First-principles data

InGaZnO4 in a low-density amorphous state at 4.75 g/cm³, Zn atom (bonded to 4 O at 1.92 to 2.05 Å), pristine structure from quench run 6 / r²SCAN with semicore states (remark: such values missed their lab check; a learned potential made the glass) / ⁶⁷Zn quadrupolar coupling constant C_Q: 21.3 MHz